Calculated properties

Calculations on InAlP₂ (P-4m2) with 1.56% Te substitution for P (3.4×10²⁰ cm⁻³) (long-range-ordered alloy, regularly spaced neutral dopants, constrained to the pristine r2SCAN cell, no SO coupling) with r2SCAN meta-GGA (remark: not checked against measurements; the sampled k-points may miss some valleys) yield a Fermi energy above the conduction band edge for jellium doping of the pure host to the same electron density of 0.182 eV.
Calculations on MgZnO₂ in space group Pmc2₁ with 3.12% Hf substitution on the Mg sublattice, 6.6×10²⁰ cm⁻³ (long-range-ordered alloy, regularly spaced neutral dopants, constrained to the pristine r2SCAN cell, no SO coupling) with TASK on r2SCAN geometries (remark: not checked against measurements) yield a Fermi energy above the conduction band edge for jellium doping of the pure host to the same electron density of 1.033 eV.
With HSE06 on r2SCAN geometries, we obtain for substitutionally Si-doped MgZnO₂ (Pmc21, 6.25% of Zn sites, 1.3×10²¹ cm⁻³) (long-range-ordered alloy, regularly spaced neutral dopants, constrained to the pristine r2SCAN cell, no SO coupling) (remark: not checked against measurements) an EF − EC (rigid-band approximation, undoped host at the same electron concentration) of 1.589 eV and a Fermi-level density of states N(EF) for the same number of electrons in rigid host bands of 3.3e+21 per eV per cm³.
With TASK on r2SCAN geometries, we obtain for diamond:As (Fd-3m host, 0.781% As occupancy of the C sites, 1.4×10²¹ dopants per cm³) (neutral dopants on a regular lattice, r2SCAN cell of the dopant-free crystal, SOC off) (remark: not checked against measurements) a penetration of the Fermi level into the conduction band of 0.294 eV.